Computed values

compound & functional & remark & Gibbs free energy change on adsorption (harmonic) at 200 °C and 10 Pa [eV] & Gibbs free energy change on adsorption (harmonic) at 300 °C and 10 Pa [eV] & Gibbs free energy change on adsorption (harmonic) at 400 °C and 10 Pa [eV] \\
\hline
adsorbed AlH$_2$Cl on Mo(110) & rev-vdW-DF2 & this method missed its lab check on binding energies; some starts fell apart, so it may be short-lived & -1.85 & -1.60 & -1.35 \\